Simulation summary

r2SCAN run on NbCrN in P4/nmm, -1.5% biaxial strain in the (001) plane finished: lowest optical phonon at the zone centre (negative if imaginary) = 145.3 cm⁻¹